Calculated properties

We ran PBEsol + Landauer transport on the Σ83 (992)[1-10] symmetric tilt grain boundary in bcc Ta (remark: the same calculation in r2SCAN missed its lab check; may depend on the cell's size) and found that its specific resistance is 0.594 fΩ m², its mean electron reflection probability is 51.1 % and its Landauer conductance per area is 0.8603 ×10¹⁵ S/m².
We ran r2SCAN + Landauer transport on the fcc Cu(001) / 4 atomic planes of rock-salt TiN(001) / fcc Cu(001) junction (listed from the bottom up, matched at 13:10:13 surface cells, strained by up to 2.4%, each crystal's close-packed rows turned from the last one's by 15° then 15°) (remark: this method missed its lab check on sharp joins of pure metals; an idealized interface) and found that its specific resistance is 2.15 fΩ m², its mean electron reflection probability is 70.3 % and its Landauer conductance per area is 0.3272 ×10¹⁵ S/m².
We ran LAK + Landauer transport on the Σ5 (210)[001] symmetric tilt grain boundary in rock-salt TiC (remark: the same calculation in r2SCAN missed its lab check on pure metals' clean boundaries) and found that its specific resistance is 12.4 fΩ m², its mean electron reflection probability is 80.0 % and its Landauer conductance per area is 0.06444 ×10¹⁵ S/m².
When the symmetric Σ13(431)[-111] tilt boundary in an fcc silver bicrystal is calculated with r2SCAN + Landauer transport (remark: this method missed its lab check), the specific resistance is 0.135 fΩ m², the mean electron reflection probability is 10.8 % and the Landauer conductance per area is 0.7982 ×10¹⁵ S/m².
We ran r2SCAN + Landauer transport on the Σ7 (321)[-111] symmetric tilt grain boundary in L12 Al3Sc (remark: this method missed its lab check on pure metals' clean boundaries) and found that its specific resistance is 1.87 fΩ m², its mean electron reflection probability is 51.4 % and its Landauer conductance per area is 0.2749 ×10¹⁵ S/m².
When the (11-22) twin interface in WC-type TaN is calculated with PBEsol + Landauer transport (remark: the same calculation in r2SCAN missed its lab check on pure metals' clean boundaries; sensitive to the cell, as the crystal has few channels), the specific resistance is 29.4 fΩ m², the mean electron reflection probability is 53.7 % and the Landauer conductance per area is 0.01828 ×10¹⁵ S/m².
We ran LAK + Landauer transport on the bcc V(110) / bcc Mo(110) junction (bottom-to-top order, ≤2.8% strain, close-packed directions aligned) (remark: the same calculation in r2SCAN missed its lab check; an idealized interface) and found that its specific resistance is 0.658 fΩ m², its mean electron reflection probability (incident from the lower V) is 61.3 %, its mean electron reflection probability (incident from the upper Mo) is 37.4 % and its Landauer conductance per area is 0.7494 ×10¹⁵ S/m².
We ran r2SCAN + Landauer transport on the (41-54) twin grain boundary in hcp ruthenium (remark: this method missed its lab check) and found that its specific resistance is 0.624 fΩ m², its mean electron reflection probability is 50.1 % and its Landauer conductance per area is 0.8030 ×10¹⁵ S/m².
We ran r2SCAN + Landauer transport on the asymmetric 43.1° grain boundary (3 -15 5)/(13 -9 3) (Σ37) in fluorite CoSi2 (remark: this method missed its lab check on pure metals' clean boundaries) and found that its specific resistance is 2.92 fΩ m², its mean electron reflection probability (incident from the (3 -15 5) grain) is 70.0 %, its mean electron reflection probability (incident from the (13 -9 3) grain) is 70.2 % and its Landauer conductance per area is 0.2398 ×10¹⁵ S/m².
When the ~[0.59 -0.59 0.59] fault (initially a 1/2[1 -1 1](1 2 1) APB) in RuAl (CsCl structure) is calculated with r2SCAN + Landauer transport (remark: this method missed its lab check on pure metals' clean boundaries; it slid to another displacement vector as it relaxed), the specific resistance is 1.19 fΩ m², the mean electron reflection probability is 61.9 % and the Landauer conductance per area is 0.5205 ×10¹⁵ S/m².
When the fcc Cu(111) / bcc W(110) junction (from bottom to top, interface supercell of 10:8 surface cells, strain no more than 1.2%, close-packed rows 6° off those of the crystal before) is calculated with PBEsol with spin–orbit coupling + Landauer transport (remark: the same calculation in r2SCAN missed its lab check; an idealized interface), the specific resistance is 2.76 fΩ m², the mean electron reflection probability (incident from the lower Cu) is 76.7 %, the mean electron reflection probability (incident from the upper W) is 66.4 % and the Landauer conductance per area is 0.2590 ×10¹⁵ S/m².
We ran r2SCAN + Landauer transport on the Os2Al3-type Ru2Al3(110) / 8 Cl atoms per nm² / Os2Al3-type Ru2Al3(110) junction (listed from the bottom up, close-packed rows parallel) (remark: this method missed its lab check on sharp joins of pure metals; an idealized interface) and found that its specific resistance is 3.94 fΩ m², its mean electron reflection probability is 66.9 % and its Landauer conductance per area is 0.1699 ×10¹⁵ S/m².
We ran PBEsol + Landauer transport on the asymmetric 24.7° tilt grain boundary about [110], (-6 6 5)/(-7 7 1) in bcc Mo (remark: the same calculation in r2SCAN missed its lab check) and found that its specific resistance is 0.839 fΩ m², its mean electron reflection probability (incident from the (-6 6 5) grain) is 51.5 %, its mean electron reflection probability (incident from the (-7 7 1) grain) is 50.2 % and its Landauer conductance per area is 0.6059 ×10¹⁵ S/m².
We ran r2SCAN + Landauer transport on the hcp Ru(0001) / 4 atomic planes of hcp Ti(0001) / fcc Rh(111) junction (bottom/middle/top, surface cell ratio 16:13:16, ε_max = 1.2%, in-plane rotation of close-packed rows between adjacent crystals 14° (lower interface), 14° (upper interface)) (remark: this method missed its lab check on sharp joins of pure metals; an idealized interface) and found that its specific resistance is 2.11 fΩ m², its mean electron reflection probability (incident from the lower Ru) is 77.6 %, its mean electron reflection probability (incident from the upper Rh) is 82.7 % and its Landauer conductance per area is 0.3796 ×10¹⁵ S/m².
When the Σ73 (981)[-111] symmetric tilt grain boundary in bcc W is calculated with PBEsol + Landauer transport (remark: the same calculation in r2SCAN missed its lab check), the specific resistance is 0.780 fΩ m², the mean electron reflection probability is 41.0 % and the Landauer conductance per area is 0.5259 ×10¹⁵ S/m².
We ran r2SCAN + Landauer transport on MnP-type NiSi(010) with 3.5 F/nm² at its interface with another MnP-type NiSi(010) (listed in order from bottom to top, close-packed rows aligned in plane) (remark: this method missed its lab check on sharp joins of pure metals; an idealized interface) and found that its specific resistance is 1.54 fΩ m², its mean electron reflection probability is 46.2 % and its Landauer conductance per area is 0.2999 ×10¹⁵ S/m².
When the Σ59 (553)[1-10] symmetric tilt grain boundary in fcc Au is calculated with PBEsol with spin–orbit coupling + Landauer transport (remark: the same calculation in r2SCAN missed its lab check), the specific resistance is 0.330 fΩ m², the mean electron reflection probability is 22.1 % and the Landauer conductance per area is 0.6695 ×10¹⁵ S/m².
When the bcc Mo(110) / 7.1 C atoms per nm² / bcc W(110) junction (bottom-to-top order, ≤0.3% strain, close-packed directions aligned) is calculated with LAK + Landauer transport (remark: the same calculation in r2SCAN missed its lab check on sharp joins of pure metals; an idealized interface; a lower structure may exist), the specific resistance is 1.16 fΩ m², the mean electron reflection probability (incident from the lower Mo) is 61.3 %, the mean electron reflection probability (incident from the upper W) is 38.5 % and the Landauer conductance per area is 0.4307 ×10¹⁵ S/m².
We ran PBEsol + Landauer transport on the fcc Cu(111) / 4 atomic planes of CsCl-type RuAl(110) / fcc Cu(111) junction (layer sequence from the bottom, lattice-matched with 18:8:18 surface cells, maximum strain of 1.6%, close-packed rows unrotated, leads aligned with each other) (remark: the same calculation in r2SCAN missed its lab check on sharp joins of pure metals; an idealized interface; its magnetic state is unsure) and found that its specific resistance is 1.72 fΩ m², its mean electron reflection probability is 65.8 % and its Landauer conductance per area is 0.3813 ×10¹⁵ S/m².
We ran PBEsol with spin–orbit coupling + Landauer transport on the Σ67 (337)[1-10] symmetric tilt grain boundary in rock-salt TaC (remark: the same calculation in r2SCAN missed its lab check on pure metals' clean boundaries) and found that its specific resistance is 1.77 fΩ m², its mean electron reflection probability is 65.8 % and its Landauer conductance per area is 0.3713 ×10¹⁵ S/m².
We ran LAK + Landauer transport on the Σ67 (972)[-111] symmetric tilt grain boundary in fcc Ir (remark: the same calculation in r2SCAN missed its lab check) and found that its specific resistance is 0.509 fΩ m², its mean electron reflection probability is 50.3 % and its Landauer conductance per area is 0.9866 ×10¹⁵ S/m².
We ran PBEsol + Landauer transport on the Al-rich antiphase boundary on (1 1 1) with displacement vector 1/2[1 0 0] in fluorite AuAl2 (remark: the same calculation in r2SCAN missed its lab check on pure metals' clean boundaries) and found that its specific resistance is 0.573 fΩ m², its mean electron reflection probability is 30.3 % and its Landauer conductance per area is 0.5293 ×10¹⁵ S/m².
When the [1-210]-tilt symmetric grain boundary on (20-21) in hcp-Ti is calculated with LDA + Landauer transport (remark: the same calculation in r2SCAN missed its lab check; the boundary changed form in its last relaxation; its magnetic state is unsure), the specific resistance is 1.82 fΩ m², the mean electron reflection probability is 53.7 % and the Landauer conductance per area is 0.2942 ×10¹⁵ S/m².
We ran PBEsol + Landauer transport on the bcc W(110) / CsCl-type RuSi(110) junction (listed from the bottom up, matched at 11:6 surface cells, strained by up to 2.1%, each crystal's close-packed rows turned from the last one's by 9°) (remark: the same calculation in r2SCAN missed its lab check on sharp joins of pure metals; an idealized interface) and found that its specific resistance is 4.01 fΩ m², its mean electron reflection probability (incident from the lower W) is 81.6 %, its mean electron reflection probability (incident from the upper RuSi) is 55.7 % and its Landauer conductance per area is 0.1711 ×10¹⁵ S/m².